With r²SCAN, we obtain for TaNb5S6 in P-31m, no. 162 (+3% biaxial strain in the (0001) plane, other dimensions held) a density of states within about 0.4 eV of the Fermi level of 0.636 states/eV per atom, an energy relative to the unstrained cell of 32.42 meV/atom and a mean in-plane stress, positive in tension of 10.52 GPa.

Calculations on HfZrZnGa in F222, no. 22 with r2SCAN+SOC yield a density of states within about 0.4 eV of the Fermi level of 0.615 states/eV per atom.

With r²SCAN, we obtain for AlIn2Se2S2 in C2/m a density of states within about 0.4 eV of the Fermi level of 0.219 states/eV per atom, a highest zone-centre vibration of the computed cell of 267.4 cm⁻¹ and an energy of mixing from In3Se2S2 and Al3Se2S2 in the C2/m structure of 39.95 meV/atom.

Calculations on AgMg5 in P-62m, no. 189 with MS2 yield a density of states within about 0.4 eV of the Fermi level of 0.296 states/eV per atom.

With r²SCAN, we obtain for TiSi4TaC6 in P3m1, no. 156 (+2.4% biaxial strain in the (10-10) plane) (remark: doubtful: the average over energy may be far from the value at the Fermi level itself, and can even change the other way) a density of states within about 0.4 eV of the Fermi level of 0.177 states/eV per atom.

Calculations on ordered TiTaSe0.25S0.75 in I4mm, no. 107 with r2SCAN+D3(BJ)-ATM yield a density of states within about 0.4 eV of the Fermi level of 0.510 states/eV per atom and an energy of mixing from TiTaSe and TiTaS in the P4/nmm structure of 2.956 meV/atom.

With GGA-PBEsol, we obtain for HfTiNbPd in Cmm2, no. 35 a density of states within about 0.4 eV of the Fermi level of 0.948 states/eV per atom.

With GGA-PBEsol, we obtain for W3Pt in P2/m, no. 10 a density of states within about 0.4 eV of the Fermi level of 0.744 states/eV per atom and a highest zone-centre vibration of the computed cell of 194.6 cm⁻¹.

Calculations on PtPd2Tl in C2/m, no. 12 with r²SCAN yield a density of states within about 0.4 eV of the Fermi level of 0.767 states/eV per atom and a highest zone-centre vibration of the computed cell of 175.2 cm⁻¹.

Calculations on Al8N5P3 in P3m1, no. 156 with LAK yield a density of states within about 0.4 eV of the Fermi level of 0.031 states/eV per atom.

With HSE03, we obtain for TiV5C4N2 in C2 a density of states within about 0.4 eV of the Fermi level of 0.431 states/eV per atom and an energy of mixing from Ti3C2N and V3C2N in the Immm structure of 3.514 meV/atom.

Calculations on Ba2Ca2AgAu3Bi4 in Cm, no. 8 with HSE yield a density of states within about 0.4 eV of the Fermi level of 0.068 states/eV per atom.

With LDA, we obtain for B2 LuZn in Pm-3m, no. 221 a density of states within about 0.4 eV of the Fermi level of 0.785 states/eV per atom.

With r²SCAN, we obtain for V2Au in P-1 a density of states within about 0.4 eV of the Fermi level of 0.972 states/eV per atom.

With GGA-PBEsol, we obtain for YRhC2 in C2 (remark: doubtful: it relaxed to a cell whose proportions differ from the given one's by over 8%) a density of states within about 0.4 eV of the Fermi level of 0.237 states/eV per atom.

With vdW-DF3-opt1, we obtain for Ta2MoCu6Al3 in Cmmm a density of states within about 0.4 eV of the Fermi level of 0.414 states/eV per atom.

With BLYP, we obtain for TaMo4 in P-1, no. 2 a density of states within about 0.4 eV of the Fermi level of 0.544 states/eV per atom.

Calculations on PbGe3Si8 in P3m1, no. 156 with TASK yield a density of states within about 0.4 eV of the Fermi level of 0.065 states/eV per atom.

With PBEsol+U, we obtain for LaGdGa2Al6 in Amm2, no. 38 a density of states within about 0.4 eV of the Fermi level of 0.458 states/eV per atom, a spin polarisation near the Fermi level of 1.49 % and a largest spin moment on one atom of 6.951 μB.

Calculations on LaTi2CoIr in Cmcm with vdW-DF-cx yield a density of states within about 0.4 eV of the Fermi level of 0.904 states/eV per atom.

Calculations on Ga2Sb4N3As3 in Pmm2, no. 25 (on the lattice of Ga2Al4N3As3) with GGA-PBEsol yield a density of states within about 0.4 eV of the Fermi level of 0.345 states/eV per atom.

With GGA-PBEsol, we obtain for Hf2MoPd in Cmmm, no. 65 (remark: doubtful: it relaxed to a cell whose proportions differ from the given one's by over 8%) a density of states within about 0.4 eV of the Fermi level of 0.672 states/eV per atom.

With optB88-vdW, we obtain for TaNb2Mo2Rh in I4mm, no. 107 (at 16 GPa) a density of states within about 0.4 eV of the Fermi level of 0.665 states/eV per atom.

Calculations on HgAu5Cu2 in I4/mmm, no. 139 with r²SCAN yield a density of states within about 0.4 eV of the Fermi level of 0.282 states/eV per atom and a highest zone-centre vibration of the computed cell of 174.8 cm⁻¹.

Calculations on BaZnGe in P4/nmm, no. 129 with GGA-PBEsol yield a density of states within about 0.4 eV of the Fermi level of 0.206 states/eV per atom and a highest zone-centre vibration of the computed cell of 178.0 cm⁻¹.

Calculations on Mn6Al2GaSi3 in Immm, no. 71 with GGA-PBEsol yield a density of states within about 0.4 eV of the Fermi level of 0.620 states/eV per atom, a spin polarisation near the Fermi level of -42.39 %, a shear modulus (Hill average) of 78.92 GPa, a Young's modulus (Hill average) of 206.1 GPa, a highest zone-centre vibration of the computed cell of 381.5 cm⁻¹ and a largest spin moment on one atom of 2.033 μB.

Calculations on Co2PtNiAlSi in I2_12_12_1, no. 24 (-1.5% biaxial strain in the (100) plane) with optB88-vdW yield a density of states within about 0.4 eV of the Fermi level of 0.904 states/eV per atom.

With rVV10, we obtain for HfNbSn2S4Se4 in P-1, no. 2 a density of states within about 0.4 eV of the Fermi level of 0.321 states/eV per atom and a highest zone-centre vibration of the computed cell of 277.8 cm⁻¹.

Calculations on Fe2CoNiPd4P4 in I-42m, no. 121 with GGA-PBEsol yield a density of states within about 0.4 eV of the Fermi level of 0.399 states/eV per atom.

Calculations on Co2NiCu3Sn6 in R-3 (at 4 GPa) with N12 yield a density of states within about 0.4 eV of the Fermi level of 0.526 states/eV per atom.

Calculations on Mg6Hf2ZrIn3 in C2/m, no. 12 (at 6 GPa) with r2SCAN+rVV10 yield a density of states within about 0.4 eV of the Fermi level of 0.389 states/eV per atom.

Calculations on Pt3AuAl8 in Pm-3m with rev-vdW-DF2 yield a density of states within about 0.4 eV of the Fermi level of 0.373 states/eV per atom.